ωB97M-V//r²SCAN+rVV10 run on amorphous SiO2 with 4.1 OH per nm², reaction O-H* + HfCp(NMe2)3 → O-Hf(C5H5)(NMe2)2* + HNMe2 (HfCp(NMe2)3 = (cyclopentadienyl)tris(dimethylamido)hafnium) at a full inhibitor layer of pivalic acid (bound by tBuCOOH + OH* → C5H9O2* + H2O; 2.8 per nm²), less one molecule per cell,, 1.45 nm² cell (remark: not checked against measurements; an unconfirmed saddle; one patch of a glass that a learned potential made; the slab has a lower form) finished: transition-state energy (relative to the separated reactants) = -0.50 eV, activation barrier (from the adsorbed state) = 0.65 eV, shift of the transition-state energy by the inhibitor (inhibited less uninhibited surface, each at its best site) = 1.22 eV